First-principles data

formula	space group	case	functional	remark	result
Hf1 Nb2 O8 Ti1	#5	neutral O-site vacancy (next to 1 Hf and 2 Nb), supercell of 36 atoms	DFT-r2SCAN	-	density of states within about 0.4 eV of the Fermi level 0.296 states/eV per atom; spin polarisation near the Fermi level 47.86 %; net spin moment of the cell 4.442 μB; largest spin moment on one atom 0.670 μB
Cu7In	Fm-3m	-	AM05	-	density of states within about 0.4 eV of the Fermi level 0.271 states/eV per atom
Co1 Pd1	#156	Ir at the Co position (site 3 of 3), x_Ir = 8.33%	DFT-HSE06	doubtful: the cell isn't fully relaxed	density of states within about 0.4 eV of the Fermi level 0.322 states/eV per atom; spin polarisation near the Fermi level -24.05 %; net spin moment of the cell 28.24 μB; largest spin moment on one atom 2.467 μB
Ag4 As3 Ba2 Bi1	#115	-	DFT-r2SCAN	doubtful	density of states within about 0.4 eV of the Fermi level 0.258 states/eV per atom
Y3PdZn2	P4/mmm	neutral Zn vacancy, 24-atom cell	DFT-r2SCAN	-	density of states within about 0.4 eV of the Fermi level 0.688 states/eV per atom
Ni10As2TeSe3	Amm2	-	rev-vdW-DF2	-	density of states within about 0.4 eV of the Fermi level 0.783 states/eV per atom; energy of mixing from Ni5AsTe2 and Ni5AsSe2 in the I4/mmm structure -0.074 meV/atom
Al2 Fe1	#227	Sn at the Al position (14-fold site), 1/16 substitution	BLYP	-	density of states within about 0.4 eV of the Fermi level 0.649 states/eV per atom; net spin moment of the cell 0.009 μB; largest spin moment on one atom 0.004 μB
Co2 Cu5 Ni1	#25	neutral antisite Cu on the Co sublattice (site 2 of 2), supercell of 32 atoms	DFT-PBEsol	-	density of states within about 0.4 eV of the Fermi level 0.775 states/eV per atom; spin polarisation near the Fermi level -40.11 %; net spin moment of the cell 11.4 μB; largest spin moment on one atom 1.608 μB
Te	Pm-3m	Se substituting for Te, 1 in 64	DFT (LDA)	-	density of states within about 0.4 eV of the Fermi level 0.585 states/eV per atom
Ge2 Sn1	#25	neutral F in an interstitial position, supercell of 24 atoms	BLYP	-	density of states within about 0.4 eV of the Fermi level 0.139 states/eV per atom
C2 Si1 Ti2 W1	#156	-	DFT-HSE06	doubtful: the cell isn't fully relaxed	density of states within about 0.4 eV of the Fermi level 0.302 states/eV per atom
Pd2 Ti1	#139	Li at the Pd position, 1/18 substitution	r2SCAN+rVV10+SOC	-	density of states within about 0.4 eV of the Fermi level 0.576 states/eV per atom
Ir2 Pu1 Si2	#129	-	DFT-HSE06	not the ground state	density of states within about 0.4 eV of the Fermi level 0.436 states/eV per atom; spin polarisation near the Fermi level 11.40 %; largest spin moment on one atom 4.796 μB
Ca2Pt3PdAl4	P-4m2	Au substituting for Pt (4-fold site), 1 in 12	DFT-r2SCAN	-	density of states within about 0.4 eV of the Fermi level 0.462 states/eV per atom
Ag2 Au9 Mn1	#123	-	DFT-r2SCAN	not the ground state	density of states within about 0.4 eV of the Fermi level 0.307 states/eV per atom; spin polarisation near the Fermi level -11.51 %; largest spin moment on one atom 4.473 μB
Cd2 Th1	#191	In at the Cd position, x_In = 8.33%	DFT-HSE06	-	density of states within about 0.4 eV of the Fermi level 0.624 states/eV per atom